formula; space group; method; remark; energy of mixing ΔE_mix (reference states: TiNBr and HfNBr, both in space group R-3m) [meV per atom]
HfTi3N4Br4; Pm; r2SCAN0+SOC; doubtful: it includes the strain energy of another functional's geometry; 14.18
HfTiN2Br2; P2/m; r2SCAN0+SOC; doubtful: it includes the strain energy of another functional's geometry; 15.62